Computed values

We ran PBEsol on Se diffusion along the Σ5 (310)[001] symmetric tilt grain boundary in fcc Ag (remark: the same calculation in r2SCAN missed its lab check) and found that its Se_Ag–V_Ag pair migration barrier along [001] is 0.49 eV, its Se_Ag–V_Ag pair migration barrier along [1-30] is 0.86 eV and its Em^[1-30] (Se interstitial/interstitialcy) is 0.63 eV.